Calculated properties

We ran r2SCAN+rVV10 on SrWO4(001) (I41/a)/SrMoO4(001) (I41/a) and found that its work of separation is 1.37 J/m², its shortest distance across is 2.56 Å and its interface dipole is 0.0192 eV.
We ran a dielectric-dependent hybrid + SOC on Ba0.5Pb0.5TiO3/KTa0.5Sb0.5O3 on Ba0.5Pb0.5TiO3(001) (remark: this method failed a lab check: barrier for electrons) and found that its electron barrier from the first layer into the second is 1.18 eV.
We ran r2SCAN+rVV10 on HfO2(110) (Pca21)/CdCN2(01-12) (R-3m) and found that its work of separation is 1.77 J/m², its shortest distance across is 2.24 Å and its interface dipole is 0.241 eV.
We ran r2SCAN+rVV10 with HSE06 band edges on LiI(110) (Fm-3m) grown on CuGaS2(110) (I-42d) and found that its valence offset (film less substrate) is -1.29 eV and its conduction offset (film less substrate) is 1.49 eV.